DFT results

Ti4SiC (Imma) by PET-OMAD-S (machine-learned potential) -> lowest optical-branch frequency at the BZ center (negative for an imaginary mode) -44.44 cm^-1
MnFe2 (Fmmm) by PET-OMat-S (machine-learned potential) -> lowest optical-branch frequency at the BZ center (negative for an imaginary mode) 122.1 cm^-1
rock-salt TiN (Fm-3m), +0.5% uniaxial strain along [111] by MEAM (force field) -> lowest optical-branch frequency at the BZ center (negative for an imaginary mode) 469.5 cm^-1
HfWO5 (Pmn2_1) by SevenNet-l3i5 (machine-learned potential) -> lowest optical-branch frequency at the BZ center (negative for an imaginary mode) -32.41 cm^-1
ordered Sn0.25Si0.75 (P-4m2) by PBE -> lowest optical-branch frequency at the BZ center (negative for an imaginary mode) 97.99 cm^-1
AuAgMg2 (Fm-3m) by MACE-MPA-0 (machine-learned potential) -> lowest optical-branch frequency at the BZ center (negative for an imaginary mode) 71.59 cm^-1
GeSi11 (Pmm2), +3% strain applied along the [010] axis by GFN1-xTB (tight binding) -> lowest optical-branch frequency at the BZ center (negative for an imaginary mode) 81.75 cm^-1
RuNiGe2 (Pmc2_1) by PET-OMat-S (machine-learned potential) -> lowest optical-branch frequency at the BZ center (negative for an imaginary mode) 97.92 cm^-1
MgPd6Au (P4/mmm) by EAM (force field) -> lowest optical-branch frequency at the BZ center (negative for an imaginary mode) 85.89 cm^-1
SiGe (P-3m1), +1.5% biaxial strain in the (0001) plane by PET-OMAD-S (machine-learned potential) -> lowest optical-branch frequency at the BZ center (negative for an imaginary mode) 46.16 cm^-1
AlB2 (P6/mmm), -3% (0001) biaxial strain by MACE-MPA-0 (machine-learned potential) -> lowest optical-branch frequency at the BZ center (negative for an imaginary mode) 197.7 cm^-1
AlInSb2 (P-4m2), -0.75% uniaxial strain along [001] by LDA -> lowest optical-branch frequency at the BZ center (negative for an imaginary mode) 47.75 cm^-1